{"formula": "elpasolite K2NaCrF6 (110) surface", "case": "11.7 Å film", "xc": "HSE06", "max. atomic spin moment m_s [μ_B]": 2.573}
{"formula": "Si", "sg": "C2/m", "case": "(001) surface, 12.5 Å film, hydrogen-capped", "lab value": "bulk Si (phase not stated): band gap 1.12 eV (298 K, indirect, bulk)", "xc": "HSE06", "calculated energy gap [eV]": 1.22}
{"formula": "SrMo6Se8", "sg": "R-3", "case": "Te-on-Se substitution (3-fold site), 1 in 16", "xc": "r2SCAN", "electronic DOS in a window of about ±0.4 eV centered on the Fermi energy [states/eV per atom]": 0.364}
{"formula": "PtTa2Se6", "case": "neutral Pt antisite on the Se site (site 2 of 3) in a sheet, 27-atom cell", "xc": "r2SCAN", "thickness t measured between outermost atomic centres [Å]": 4.003, "mean radial displacement of the defect's first coordination shell (positive outward) [Å]": 0.073, "displacement d_max of the most displaced host atom [Å]": 0.135}
{"formula": "Co4Cu", "sg": "I4/mmm", "case": "neutral Cu monovacancy, 25-atom cell", "xc": "r2SCAN", "mean radial displacement of the defect's first coordination shell (positive outward) [Å]": -0.032, "displacement d_max of the most displaced host atom [Å]": 0.042}
{"formula": "In5GaN4As2", "sg": "P1", "case": "Ge substituting for As (next to 1 Ga and 3 In), 1 in 4", "xc": "PBEsol", "ΔE_sub [eV]": 0.76}
{"formula": "Sc3PdGa2", "sg": "P4/mmm", "xc": "r2SCAN+SOC", "electronic DOS in a window of about ±0.2 eV centered on the Fermi energy [states/eV per atom]": 0.394}
{"formula": "Sc2IrAl (110) surface", "sg": "P4/mmm", "case": "4.7 Å film", "xc": "r2SCAN+rVV10", "WF [eV]": 3.86}
{"formula": "Cu2SiSe4", "sg": "I-42m", "case": "neutral Cu monovacancy, 35-atom cell", "xc": "HSE06", "electronic DOS in a window of about ±0.4 eV centered on the Fermi energy [states/eV per atom]": 0.624}
{"formula": "Mg6CrNiO8", "sg": "P4/mmm", "case": "neutral O monovacancy (next to 2 Cr and 4 Mg), 32-atom cell, from the pure elements", "xc": "r2SCAN+rVV10", "formation energy E_f [eV]": 6.16}
{"formula": "Lu2Ge2O7", "sg": "C2/m", "xc": "AM05", "heat of formation [eV atom⁻¹]": -2.49}
{"formula": "Ga2PSb", "sg": "Pmc21", "xc": "HSE06", "calculated energy gap [eV]": 0.94}
{"formula": "CoPt2 (001) surface", "sg": "I4_1/amd", "case": "11.4 Å film", "xc": "r2SCAN", "WF [eV]": 5.16}
{"formula": "CoRhNi4Si6", "sg": "I4/mmm", "xc": "r2SCAN", "mean atomic volume [Å³/atom]": 11.2}
{"formula": "NiAs-type ScTe", "sg": "P6_3/mmc", "xc": "PBEsol", "electronic DOS in a window of about ±0.4 eV centered on the Fermi energy [states/eV per atom]": 0.784}
{"formula": "Mo3InS3", "sg": "P63/m", "case": "(0001) surface, 4.4 Å film", "xc": "HSE06", "WF [eV]": 4.61}